DFT results

Q: What does r2SCAN give for trigonal ScGa<sub>5</sub>(BO<sub>3</sub>)<sub>6</sub> (space group P-3, #147)?
A: The formation energy is -2.50 eV atom⁻¹.

Task: estimate the r²SCAN+rVV10 result for orthorhombic Mg<sub>2</sub>GeSe<sub>4</sub> (space group Pnma, #62).
Answer: formation energy -0.99 eV atom⁻¹

Q: What does PBEsol give for tetragonal Hf<sub>2</sub>SiAs<sub>3</sub> (space group P-4m2, #115)?
A: The formation energy is -0.80 eV atom⁻¹.

Task: estimate the r2SCAN result for scheelite-type PbThV<sub>2</sub>O<sub>8</sub> (space group I-4, #82).
Answer: formation energy -2.81 eV atom⁻¹

Task: estimate the r2SCAN result for monoclinic Ag<sub>2</sub>Re<sub>3</sub>Se<sub>6</sub> (space group C2/c, #15).
Answer: formation energy -0.36 eV atom⁻¹

In experiments on LiPO3 (monoclinic, P2/c), the formation enthalpy is -1254.8 kJ/mol, or -2.601 eV/atom (298 K).
Q: What does r²SCAN+rVV10 give for orthorhombic lithium metaphosphate (space group Ama2, #40)?
A: The formation energy is -2.46 eV atom⁻¹.

Q: What does LDA give for monoclinic Ba<sub>3</sub>Cd<sub>2</sub>Zn<sub>4</sub>O<sub>9</sub> (space group C2/m, #12)?
A: The formation energy is -1.99 eV atom⁻¹.

Experimentally, Au2Al (phase not stated) has a formation enthalpy of -25 kcal/mol (298 K).
Q: What does r²SCAN+rVV10 give for Au2Al (space group Fm-3m)?
A: The formation energy is -0.27 eV atom⁻¹.

In the lab, Cu2Te (phase not stated) shows a formation enthalpy of -10 kcal/mol (298 K).
Q: What does HSE06+D3 give for cubic cuprous telluride (space group Fm-3m, #225)?
A: The formation energy is -0.04 eV atom⁻¹.

Task: estimate the r2SCAN result for rhombohedral BaCu (space group R-3m, #166).
Answer: formation energy -0.04 eV atom⁻¹

Task: estimate the r2SCAN result for tetragonal TmCuGa<sub>3</sub> (space group I4mm, #107).
Answer: formation energy -0.50 eV atom⁻¹

Task: estimate the r2SCAN result for rhombohedral ordered Ta<sub>0.5</sub>Nb<sub>0.5</sub>C (space group R-3m, #166).
Answer: formation energy -0.67 eV atom⁻¹